[r2SCAN meta-GGA] Sr2(Cl2)(SeO4)2 [C2/m]: mean Bader basin volume (Sr) = 18.8 Å³, mean Bader basin volume (Se) = 8.3 Å³, mean Bader basin volume (Cl) = 31.2 Å³, mean Bader basin volume (O) = 18.7 Å³
[r2SCAN meta-GGA] CaIr2Si2 [I4/mmm]: mean Bader basin volume (Ca) = 12.5 Å³, mean Bader basin volume (Ir) = 22.7 Å³, mean Bader basin volume (Si) = 12.7 Å³
[r²SCAN+rVV10] Ca4BiAsN [Cmcm]: mean Bader basin volume (Ca) = 14.4 Å³, mean Bader basin volume (Bi) = 51.9 Å³, mean Bader basin volume (As) = 46.2 Å³, mean Bader basin volume (N) = 18.4 Å³
[r²SCAN+rVV10] Ba6Bi3O2 [I4/mmm]: mean Bader basin volume (Ba) = 29.6 Å³, mean Bader basin volume (Bi) = 61.2 Å³, mean Bader basin volume (O) = 18.9 Å³
[r2SCAN meta-GGA] LaNi2Ge2 [I4/mmm]: mean Bader basin volume (La) = 20.9 Å³, mean Bader basin volume (Ni) = 14.2 Å³, mean Bader basin volume (Ge) = 18.7 Å³
[r2SCAN meta-GGA] LaRhIrSnP [P4/nmm]: mean Bader basin volume (La) = 21.0 Å³, mean Bader basin volume (Rh) = 18.1 Å³, mean Bader basin volume (Ir) = 23.2 Å³, mean Bader basin volume (Sn) = 19.4 Å³, mean Bader basin volume (P) = 16.4 Å³
[r2SCAN meta-GGA] Y4Ag3Ga [R-3m]: mean Bader basin volume (Y) = 17.2 Å³, mean Bader basin volume (Ag) = 29.9 Å³, mean Bader basin volume (Ga) = 30.6 Å³
[r2SCAN meta-GGA] PdCu6 [R-3m]: mean Bader basin volume (Pd) = 15.6 Å³, mean Bader basin volume (Cu) = 11.5 Å³